Simulation summary

H-elimination step cyclo[CH(CH₂CH₃)CH₂CH₂CH₂CH₂]* → cyclo[C(CH₂CH₃)CH₂CH₂CH₂CH₂]* + H* on an Ru(0001) slab; r2SCAN+rVV10//rev-vdW-DF2 (remark: not checked against measurements); reaction energy (each species adsorbed separately) -0.06 eV